Calculated properties

1. wurtzite aluminium nitride, Os_Al defect, charge +3, spin 1, about C3v symmetry, nucleus: Al with 4 N at 1.86 to 2.01 Å, 3.23 Å from the atom with the most spin, mean of 3 alike: PBEsol on HSE06 geometries (remark: the isotropic part lacks core polarization) a_iso(²⁷Al) 3.69 MHz, axial part b of the aluminum-27 hyperfine interaction (A∥ = A_iso + 2b) 1.75 MHz
2. interstitial hydrogen in amorphous indium tungsten oxide (In:W = 5:1), N = 165 atoms, sample 3: HSE06 (relaxed in HSE06) + transition-state theory with r²SCAN prefactors (remark: a learned potential made the glass; the activation energy is too high, to judge by measurements on In-Ga-Zn oxides) log10 of the defect diffusion coefficient in cm²/s at 100 °C, with the Fermi level at the CBM and trapping at charge -1 -16.7, log10 of the defect diffusion coefficient in cm²/s at 200 °C, with the Fermi level at the CBM and trapping at charge -1 -13.5, log10 of the defect diffusion coefficient in cm²/s at 300 °C, with the Fermi level at the CBM and trapping at charge -1 -11.5, log10 of the defect diffusion coefficient in cm²/s at 400 °C, with the Fermi level at the CBM and trapping at charge -1 -10.1
3. Ru(cyclo[CCHCHCHCHCH])(chd) adsorbed on Al/Ru-terminated RuAl(110), chd: 1,3-cyclohexadiene: rev-vdW-DF2 (remark: this method missed its lab check; an adsorbate's ring lies on the surface, and has nearly left its metal) E_f [reference phases: Ru(s), CH4(g), H2(g)] 10.84 eV
4. RuSi (ruthenium monosilicide) in Pm-3m, #221, Mn_Ru defect, rich limits from the elemental reference phases or the onset of spontaneous vacancy formation, neglecting secondary compound phases: r2SCAN meta-GGA (remark: not checked against measurements) defect formation energy of dissolved Mn, Ru-rich chemical potentials, bulk Mn reference -0.30 eV, defect formation energy of dissolved Mn, Si-rich chemical potentials, bulk Mn reference -0.57 eV
5. m-hafnium dioxide, nearest-neighbor Sc_Hf–Si_Hf pair, charge -2, spin 1/2, about C1 symmetry, nucleus: Si with 3 O at 1.66 to 1.68 Å, part of the defect and with the most spin: HSE06 hybrid DFT (remark: the isotropic part lacks core polarization) ²⁹Si HFC A_xx (principal value of smallest magnitude) -1569 MHz, ²⁹Si A-tensor principal component of second-largest magnitude -1570 MHz, ²⁹Si A-tensor eigenvalue of greatest magnitude -1753 MHz
6. Ti2AlC in P63/mmc, #194, sodium diffusing by the vacancy mechanism, substituting for Al, as a complex with a vacant Al site: r2SCAN meta-GGA (remark: this method missed its lab check; a structure wasn't relaxed in its final electronic state) Q at fixed vacancy concentration 0.75 eV
7. diffusion of the pair of substitutional Si and a vacancy on Al sites along the coincidence interface of Al3Sc(111) with O-terminated α-quartz SiO2(0001), near-coincidence 3:4 cell, rotated through 30°, SiO2 layer under 1.7% and 1.7% in-plane strain: r2SCAN meta-GGA (remark: this method missed its lab check; an idealized interface; a lower structure may exist) point-defect segregation energy from bulk Al3Sc (negative if exothermic) -2.14 eV
8. C in-diffusion at the ferromagnetic Ni(111) surface, 2.1 C atoms/nm², from the lowest-energy site within 2.15 Å below the surface to the lowest-energy site at a depth of 2.15–4.3 Å: r²SCAN+rVV10 + harmonic transition-state theory on rescaled rev-vdW-DF2 geometries and vibrations (remark: the same calculation in rev-vdW-DF2 missed its lab check) log₁₀ rate constant (s⁻¹) at 200 °C -11.1, log₁₀ rate constant (s⁻¹) at 300 °C -6.9, log₁₀ rate constant (s⁻¹) at 400 °C -3.9
9. monoclinic gallia, nearest-neighbor C_O–V_O pair, 4-fold Ga-coordinated O site (mean distance 2.01 Å) and 3-fold Ga-coordinated O site (mean distance 1.87 Å), total magnetic moment 1 μB for q = +3 and 0 μB for q = +2: HSE06 hybrid DFT (remark: one charge is never the lowest (negative U); the pair isn't bound at some charges) E(3+/2+) - E_VBM 1.16 eV, E_CBM - E(3+/2+) 3.05 eV
10. (001)-oriented polar orthorhombic ZrO2 (space group Pca2_1) between short-circuited titanium-terminated TiN(111) electrodes, abrupt monodomain MFM stack, ferroelectric of 10 cation layers, rs-TiN strained to its lattice, P with respect to cubic fluorite: PBEsol on r²SCAN+rVV10 geometries (remark: not checked against measurements; a band edge is near the Fermi level in r2SCAN+rVV10, so carriers may spill into the film) out-of-plane internal field E_int in the film (positive if parallel to the polarization) -2.4 MV/cm
11. bond scission in CH2CHCH2* yielding CH2CCH2* + H* on Si-terminated NiSi2(111) after adsorption of an additional 2.6 Si atoms nm⁻², slab cell with a surface area of 1.15 nm²: rev-vdW-DF2 (remark: this method missed its lab check on clean surfaces' barriers; the surface itself rearranges) activation energy from the adsorbed reactant 1.52 eV, reverse barrier height, E_b,rev, from products at infinite separation on the surface 1.52 eV, transition-state destabilisation relative to the clean surface, both energies referenced to the gas (positive = less stable) 0.34 eV
12. sulfur impurity diffusion along the Σ7 [-111](321) STGB of FCC iridium: RPBE (remark: the same calculation in r2SCAN missed its lab check) segregation energy, E_seg, with respect to the most stable bulk site in Ir (negative for attraction) -1.82 eV
13. amorphous indium-gallium oxide (2:1 In:Ga), O atom (bonded to 2 In and 2 Ga; 3.65 Å from the defect) at an O vacancy (charge 0; the missing O was bonded to 2 In and 1 Ga; nearest metals Ga at 1.6 Å, In at 2.0 Å, In at 2.6 Å, In at 3.1 Å and In at 3.4 Å): r2SCAN meta-GGA (remark: not checked against measurements; a learned potential made the glass; with the core hole its sign may differ) initial-state O 1s core-level shift (CLS) from the mean O binding energy in the defect-free film 0.25 eV, ΔE_B(O 1s, initial state) with respect to the same site in the defect-free cell -0.14 eV
14. GaAs (space group F-43m) doped with 6.9×10²⁰ cm⁻³ Sn occupying 3.12% of the As sublattice, periodically doped with neutral impurities, r2SCAN cell parameters from before doping, excluding SOC: r2SCAN meta-GGA (remark: not checked against measurements) Fermi level position below the valence band maximum of the undoped host at the same hole concentration with a jellium background 0.224 eV
15. molybdenite (molybdenum(IV) sulfide) in P63/mmc, #194, nearest-neighbor C_S–Cl_S pair, 2H polytype, at the measured lattice, charge 0, C3v symmetry, local vibrational mode: the 2nd highest of 2: r2SCAN meta-GGA Δω_harm (¹²C→¹³C at defect C) -20.8 cm-1
16. alpha-aluminum trifluoride, Br_F defect: r²SCAN with HSE06 band edges (remark: an unsure finite-size correction; the host's gap may be too narrow) E(2+/+) - E_VBM 1.82 eV, E_CBM - E(2+/+) 8.69 eV
17. F_O in amorphous Ga-Zn oxide (Ga:Zn = 5:1), in place of an O atom that had three Ga nearest neighbors at 1.85, 1.85 and 1.89 Å: HSE06 hybrid DFT (remark: a learned potential made the glass; not checked against measurements; one site in one model; it settled at another place or with other bonds) Fermi level, counted upwards from the conduction band minimum, at which the ion takes two electrons and parts into a neutral O vacancy and a distant ion (charge +1) -0.19 eV
18. surface dissociation step H2(ad) → 2 H(ad) on ruthenium(0001) with a pre-existing fluorine coverage of 11.8 atoms per nm², slab cell with a surface area of 1.02 nm²: optB88-vdW//rev-vdW-DF2 (remark: the same calculation in rev-vdW-DF2 missed its lab check on clean surfaces' barriers) activation energy from the adsorbed reactant 0.74 eV, reverse barrier height, E_b,rev, from products at infinite separation on the surface 0.63 eV, transition-state level on the energy profile, with the gas-phase reactant as zero 0.67 eV
19. aqueous-phase scission of the silicon–oxygen bond in SiF3-OSi(OH)3 (a molecular model for SiO2) by HF, 1 supplementary explicit water, [etchant] 1 mol/L, associative route offered as an alternative to the lowest one found: r²SCAN-D4/SMD//B3LYP-D4 (remark: this method missed its lab check; a structure keeps a stray imaginary mode) Gibbs free energy barrier at 25 °C (largest rise from the reactants or any preceding minimum) 41.9 kJ mol⁻¹
20. F on N's site with added H near the interface of SiO2 on the polar faces of GaN, 3.2 Å inside GaN from interface 1, SiO2/GaN on the (0001) Ga face: HSE06 hybrid DFT (remark: one site in one model; not checked against measurements) energy to release H into an interstitial site 4.8 Å into GaN, Fermi level mid-gap in GaN 0.25 eV, energy to release H into an interstitial site 4.8 Å into GaN, Fermi level at the GaN conduction-band minimum 1.32 eV
21. B interstitial impurity inside a free-standing octahedral (1T) SnS2 monolayer: HSE06 hybrid DFT (remark: depends on the cell's size; not checked against measurements) formation energy of the neutral defect relative to α-B 1.25 eV
22. reaction Mo((CH3)3CN)2(N(CH3)2)2* → Mo((CH3)3CN)2(CH3NCH2)(N(CH3)2)* + H* on Si-terminated tetragonal MoSi2(112) precovered with 1.8 (CH3)3CN per nm², slab cell with a surface area of 1.65 nm²: rev-vdW-DF2 (remark: this method missed its lab check on clean surfaces' barriers; the barrier may be far too high, as the path may not begin at the reactant's lowest pose; the surface itself rearranges; only an estimate, as no saddle converged) transition-state level on the energy profile, with the gas-phase reactant as zero -0.72 eV, transition-state destabilisation relative to the clean surface, both energies referenced to the gas (positive = less stable) 1.00 eV
23. intermediate in the aqueous cleavage of the Si-Si bond of Si(OH)-Si at a corner of a ten-atom cage cut from silicon and capped with H, as on a (111) face (a cluster model of silicon) by water (helped by NH3), 3 further explicit waters, etchant at 1 mol/L, direct path with no adduct; at this point: with the bond broken and a new group on the center: ωB97M-V/SMD//B3LYP-D4 WBI of the Si–Si bond to the leaving group 0.22, q_IAO(central Si) 0.98 e, IAO charge on the leaving Si -0.28 e
24. amorphous 1:1:2 indium-gallium-zinc oxide, O atom (bonded to 2 In and 2 Zn; 2.94 Å from the defect) at an O vacancy (charge +2; the missing O was bonded to 4 In; nearest metals In at 2.3 Å, In at 2.4 Å, In at 2.4 Å, Zn at 2.8 Å and In at 3.3 Å): HSE06 on r²SCAN geometries (remark: such values missed their lab check; a learned potential made the glass; includes a lasting rearrangement of the glass) NQCC C_Q for ¹⁷O -3.17 MHz
25. (-111) HfF4 surface, ligand transfer F* + Hacac → acac* + HF, which hands acac to a top Hf atom (originally bonded to 6 F), 1.78 nm² slab cell: r²SCAN+rVV10 O-Hf separation at the saddle point (bond formed in the reaction) 2.07 Å, H-F separation at the saddle point (bond formed in the reaction) 1.21 Å, interatomic H-O distance in the activated complex (bond cleaved by the reaction) 1.13 Å, interatomic F-Hf distance in the activated complex (bond cleaved by the reaction) 2.17 Å, ω_imag at the TS, lower bound on its absolute value 207 cm-1
26. Si diffusion along the coincidence-site-lattice interface between Rh(111) and N-terminated WC-structured TaN(0001), near-coincidence 16:13 cell, rotated through 13.9°, TaN layer under 1.5% and 1.5% in-plane strain: DFT (PBEsol) (remark: the same calculation in r2SCAN missed its lab check; an idealized interface) sum of migration energy along [-101] and any defect formation energy 2.10 eV, sum of migration energy along [1-21] and any defect formation energy 2.10 eV, activation energy in the easiest direction minus the bulk value -1.14 eV, Q_gb,min − Q_bulk + E_seg -1.53 eV
27. In4AsP3 in P-43m, interstitial Pt, an ordered alloy: r²SCAN+rVV10 Q_Bader(Pt), q = +1 -0.48 e, Q_Bader(Pt), q = 0 -0.55 e
28. isolated Ru adatom on Ti(0001) under 3% biaxial compressive strain: transition-state theory on RPBE with PBEsol's prefactor (remark: not checked against measurements; probably depends on the cell's size; the clean slab's structure differs between functionals) single-path hopping rate in the most favourable direction at 25 °C 2.5e+07 s⁻¹, single-path hopping rate in the most favourable direction at 100 °C 2.5e+08 s⁻¹, single-path hopping rate in the most favourable direction at 250 °C 3.5e+09 s⁻¹, single-path hopping rate in the most favourable direction at 400 °C 1.5e+10 s⁻¹
29. alpha-aluminium oxide, Ir_i defect, charge -2, spin 1/2, about C1 symmetry, nucleus: O with 4 Al at 1.81 to 2.14 Å, 4.48 Å from the atom with the most spin: HSE06 hybrid DFT (remark: a lower, rearranged state exists) ¹⁷O isotropic hyperfine coupling constant -10.4 MHz, axial component of the ¹⁷O hyperfine tensor, (A∥ − A_iso)/2 -2.15 MHz, eQV_zz/h at the ¹⁷O nucleus 3.47 MHz, asymmetry parameter η 0.43, N↑ − N↓ in the atom's Voronoi cell 0.012 electrons, spin-up minus spin-down s occupation in the atom's PAW sphere 0.001 electrons
30. bare 4H-polytype SiC(11-20), C atom (in C2H5S; bonded to 2 H, C and S) of reacted EtSH (split into C2H5S (on Si) and H (on C)), surface coverage 0.93 nm⁻²: r²SCAN ΔSCF on r²SCAN+rVV10 geometries (remark: its lab check passed, but had no case like this; other products may be lower) binding energy E_b of the carbon 1s level with respect to the vacuum level of the surface without adsorbates (calibrated to one measured line) 290.12 eV, C 1s binding energy shift relative to the substrate peak 2.31 eV, C 1s XPS shift due to initial-state effects, measured from the substrate's own peak 1.34 eV, final-state contribution to the C 1s core-level shift relative to the substrate peak 0.97 eV
31. bixbyite In2O3 in Ia-3, interstitial N, net spin 1 μB at charge +2 and 2 μB at charge +1: r2SCAN meta-GGA (remark: one vibration describes it poorly; the carrier changes its orbital on the way; the host also self-traps holes; from an extrapolated curve; such barriers missed their lab check, and real ones can be far lower) classical hole capture barrier at charge +1 from the configuration coordinate diagram 0.74 eV, ΔE_b for h⁺ capture (Marcus), initial charge state +1 0.26 eV
32. Si(100)-(2×1) with one NH2 and one H coadsorbed on each dimer in a non-alternating arrangement along the row, Ga atom (bonded to 3 C, and to N of the surface) of intact adsorbed GaEt3, surface coverage 0.85 nm⁻²: PBEsol ΔSCF on r²SCAN+rVV10 geometries (remark: not checked against measurements) Ga 2p3/2 XPS binding-energy shift referenced to Ga bonded to 3 C in gaseous Ga(C2H5)3 -2.79 eV